When iron chromium oxide (Fe2CrO5) (Cmcm, #63) is calculated with r²SCAN+U, the b-axis hole effective mass is 2.7 m_0, the hole effective mass along the c axis is 4.9 m_0 and the m*h,a is 8.2 m_0.